Simulation summary

With r2SCAN+rVV10, we obtain for an O atom (bonded to N, and to Mo of the surface) of intact adsorbed N2O on bare (110)-oriented molybdenum surface (adsorbate coverage of 0.89 per nm²) (remark: at best metastable, as a reacted form is lower) a bond distance R(O–N) of 1.46 Å, an oxygen–molybdenum bond distance to the surface of 2.02 Å and a height above the topmost non-hydrogen atom of the adsorbate-free surface of 1.9 Å.
With r2SCAN+rVV10, we obtain for an O atom (in C2CoNO3; bonded to N) of reacted Co(CO)3(NO) (split into C2CoNO3 (on Al and Ru) and CO (on Ru)) on bare RuAl(110) (coverage 1.00 per nm²) (remark: other products may be lower) a bond distance R(O–N) of 1.19 Å and a height above the topmost non-hydrogen atom of the adsorbate-free surface of 3.1 Å.
With RPBE at r2SCAN's lattice, we obtain for a vacant Si site complexed with O in an interstitial position in β-Si₃N₄ (P6₃/m) (defect charge -3, Cs point symmetry) (remark: the defect has a further local mode, which wasn't calculated) a d(O–N) at the defect of 1.361 Å.
Calculations on an O atom (bonded to N; one of 2 alike) of gaseous nitric acid (HNO3) (isolated molecular species) with r2SCAN+rVV10 yield a bond distance R(O–N) of 1.21 Å.